With r2SCAN, we obtain for AlCr2TiN4 (R-3m) a crystal density of 5.49 g/cm^3, an E_hull (compound itself excluded from the hull) of 341 meV/atom, an atomization energy per atom of 5.28 eV per atom and a total density of states (TDOS) at EF of 0.29 per eV per atom. With r²SCAN+rVV10, we obtain for the (130) surface of LaTh2Sb3Te (Cc) a surface energy per unit area of 1.1 J/m². With r²SCAN+rVV10, we obtain for Ni2Sb2Te5 (P3) a crystal density of 6.81 g/cm^3, an E_hull (compound itself excluded from the hull) of 52 meV/atom, an atomization energy per atom of 3.26 eV per atom and a total density of states (TDOS) at EF of 0.37 per eV per atom. Calculations on strontium gallium tantalate (I4/m) with r2SCAN yield a crystal density of 7.07 g/cm^3, an E_hull (compound itself excluded from the hull) of -35 meV/atom and an atomization energy per atom of 6.19 eV per atom. With r²SCAN+rVV10, we obtain for CaMg3Hg2Bi4 (P2/m) a crystal density of 7.76 g/cm^3, an E_hull (compound itself excluded from the hull) of 116 meV/atom, an atomization energy per atom of 2.22 eV per atom and a total density of states (TDOS) at EF of 0.07 per eV per atom. With r²SCAN+rVV10, we obtain for Al3Si4Sb3 (P1) a theoretical Eg (direct) of 0.80 eV.